DFT results

HSE predicts that Li on Ga's site next to Sc on Ga's site in wurtzite GaN [P63mc] (charge 0, spin 1, about Cs symmetry, nucleus: Ga with 4 N at 1.93 to 1.95 Å, 1.95 Å from the atom with the most spin, mean of 2 alike) (remark: the isotropic part lacks core polarization) has a smallest-magnitude principal value of the ⁶⁹Ga hyperfine tensor of -49.8 MHz, a middle principal value of A(⁶⁹Ga) by magnitude of -51.1 MHz and a gallium-69 hyperfine parameter along the principal axis of strongest coupling of -51.6 MHz.